Simulation summary

Compound & Space group & System & Functional & Remark & Result \\
\hline
(100)-oriented half-Heusler TiCoAs surface & F-43m, No. 216 & terminated by half a layer of Co over TiAs, from the bulk band edges & r2SCAN & - & electron affinity (EA) 2.98 eV \\
(010)-oriented AgB3O5 surface & Pna2_1, No. 33 & terminated by BO over O, from the bulk band edges & HSE06 & - & electron affinity (EA) 3.60 eV \\
(100)-oriented Cd3ZnSe4 surface & P-43m, No. 215 & terminated by half a layer of Cd over 2 Se & r2SCAN+rVV10 & - & specific surface energy 0.61 J/m2 \\
Ag2BiSbSe4 & Imma & interstitial H, in the growth that favours it most & r2SCAN with HSE06 band edges & - & ΔEf(q = +1) with the Fermi energy at the VBM 1.33 eV; ΔEf(q = -1) with the Fermi energy at the VBM 2.41 eV \\
(110)-oriented BaAl2Se4 surface & P4/nbm, No. 125 & terminated by half a layer of Ba over Se, from the bulk band edges & r2SCAN+rVV10 & - & electron affinity (EA) 0.86 eV \\
(110)-oriented fergusonite TbNbO4 surface & - & terminated by TbO over O, from the bulk band edges & HSE06 & 4f levels left out & ionization potential (IP) 6.31 eV \\
Cu2CdGeTe2S2 & C2, No. 5 & Er incorporated on the Cd sublattice (Er(Cd)), Δμ at the growth limit of lowest defect ΔHf & r2SCAN with HSE06 band edges & further charges may be stable & ΔEf(q = +1) with the Fermi energy at the VBM 1.17 eV; ΔEf(q = 0) with the Fermi energy at the VBM 2.21 eV; ΔEf(q = -1) with the Fermi energy at the VBM 3.08 eV \\
(01-12)-oriented Ba2Re6S11 surface & R-3c, No. 167 & terminated by half a layer of S over BaS & r2SCAN & - & filled surface-state position with respect to the VB maximum 0.13 eV; depth of empty surface states below the conduction band minimum 0.98 eV; azimuthally averaged tensile surface stress -0.1 N/m \\